added Cu atom in a-Pd$_{80}$Si$_{20}$, relaxed from the largest voids, site-averaged by RPBE on r2SCAN geometries (remark: not checked against measurements; a learned potential made the glass; some hops end in hardly any well) -> solution energy at the saddle point of the lowest-barrier hop, relative to bulk Cu 1.14 eV
α-cristobalite SiO2(101) with 4.9 single silanols per nm², band of the bend of OH bonded to Si (mixed with the motion of the slab's own bonds; Si-O stretch of OH bonded to Si; the 3rd highest in wavenumber of 3 such; one mode per cell) at the reacting site after the step Mo(CO)6 → Mo(CO)5* + CO, 1.6 nm² cell by r2SCAN+rVV10 (remark: not checked against measurements; the product may have lower forms; less sure, as it couples to atoms that were held) -> I$_{IR}$ per cell (E ⊥ surface) 39 km/mol